crystal & space group & case & functional & remark & E$_{surf}$ [J/m2] \\
\hline
Cs2Sn2WN4 & R-3 & (01-12) surface & r2SCAN+rVV10 & perhaps lowered by a distortion & 0.23 \\
Sr$_4$Bi$_2$Te & I$\bar{4}$2d & (2 1 1) surface plane & r2SCAN+rVV10 & perhaps lowered by a distortion & 0.70 \\
Ti$_6$Ru$_7$Be & R$\bar{3}$ & (11$\bar{2}$0) surface plane & r²SCAN & - & 2.83 \\
KTl$_3$Cr$_2$V$_2$F$_{12}$ & P$\bar{4}$m2 & (1 1 2) surface plane & r²SCAN & - & 0.50 \\
Li$_4$BaAs$_2$ & R$\bar{3}$m & (0001) surface plane & r2SCAN+rVV10 & - & 0.57 \\
TeS & P3221 & (10-11) surface & r2SCAN+rVV10 & - & 0.26 \\
W$_3$SeS$_5$ & Cmc2$_1$ & (1 1 0) surface plane & r2SCAN+rVV10 & - & 1.76 \\
sulfur hexafluoride & P$\bar{3}$m1 & (11$\bar{2}$1) surface plane & r2SCAN+rVV10 & - & 0.12 \\
RhZnAl2 & I4/mmm & (116) surface & r²SCAN & - & 1.06 \\
Co3Ni2BeGe3 & P63/mmc & (10-10) surface & r²SCAN & - & 1.47 \\
Nb$_2$IF$_4$ & Im$\bar{3}$m & (3 1 0) surface plane & r2SCAN+rVV10 & - & 0.32 \\
HfB$_4$O$_8$ & C2/c & (3 1 0) surface plane & r²SCAN & - & 0.85 \\
CsTi2TaS6 & P63/mcm & (11-20) surface & r²SCAN & - & 0.36 \\
BeSiP$_2$ & Pna2$_1$ & (1 0 0) surface plane & r2SCAN+rVV10 & - & 1.23 \\
In8Ge6BPO28 & Cm & (10-1) surface & r²SCAN & may be polar & 1.13 \\
tantalum disulfide & P$\bar{6}$2c & (0001) surface plane & r2SCAN+rVV10 & - & 0.16 \\